DFT results

formula	symmetry	case	functional	remark	result	lab value
Ca2LaCu	P4mm	(1 1 0) face, 5.1 Å slab	HSE06	-	DOS within ~0.2 eV of EF 0.669 states/eV per atom	-
In2Al2P3As	Cmm2	Fe substituting for Al, 1 in 8	HSE06	-	calculated widest gap in the density of states around EF 1.293 eV; calculated E_LUMO − E_HOMO 1.293 eV; cell spin magnetic moment 5 μB; maximum spin magnetic moment on a single atom 3.825 μB	-
ScV4Al8	I4/mmm	point defect Si_Al (10-fold site), substitution level 1/16	r²SCAN	-	substitution energy -0.38 eV	-
PbO2	Pnnm	-	MACE-MPA-0 (machine-learned potential)	doubtful	E_f -1.00 eV atom⁻¹	PbO2 (tetragonal, P42/mnm): formation enthalpy = -277.4 kJ/mol (298 K)
KLuO2	P63/mmc	(11-20) surface, 5.0 Å film	optPBE-vdW	doubtful: it includes the strain energy of another functional's geometry	surface formation energy 1.34 J/m^2	-
Mg2SiO4	Fddd	(010) surface, 11.6 Å film	r²SCAN	-	surface formation energy 0.98 J/m^2	-
WMoCr	P4/nmm	(100) surface, 7.6 Å film	HSE06	-	calculated band-gap energy 0.00 eV	-
Ni7Al	I4/mmm	(1 0 0) face, 3.5 Å slab	HSE06	doubtful: the cells may be in different spin or electronic states, so their differences needn't come from the stated change	net spin moment 0.73 μ_B/atom	-
CaV2Ga4	I4/mmm	(1 0 1) face, 8.1 Å slab	r2SCAN+SOC	doubtful: it includes the strain energy of another functional's geometry	surface formation energy 1.46 J/m^2	-
tetragonal SrTiO3	I4/mcm	point defect Gd_Ti, substitution level 1/8	PBEsol	-	a-axis lattice constant 5.538 Å; c-axis length 7.964 Å; average distance from the impurity site to the 6 nearest atoms 2.151 Å; change in average atomic volume 3.888 %	-
FePdNi	I4mm	(100) surface, 6.5 Å film	PBEsol	-	DOS within ~0.2 eV of EF 0.963 states/eV per atom; spin polarization around the Fermi energy -66.07 %	-
Ag5Zn2Ga4	C2/m	(1 0 0) face, 9.2 Å slab	SevenNet-l3i5 (machine-learned potential)	-	surface formation energy 0.72 J/m^2	-
NbFeGe	Pnma	-	vdW-DF	doubtful: it includes the strain energy of another functional's geometry	E_f -0.14 eV atom⁻¹	-
Al4P2AsSb	Amm2	-	HSE06	-	calculated widest gap in the density of states around EF 1.071 eV; calculated E_LUMO − E_HOMO 1.071 eV	-
NaNiO2	Pmmn	(100) surface, 4.2 Å film	r²SCAN	-	ionisation energy 4.27 eV	-
CaLaAgTe3	P21/m	-	SevenNet-l3i5+D3(BJ) (machine-learned potential)	without LO-TO splitting	highest-frequency Γ mode without LO–TO splitting 184 cm-1	-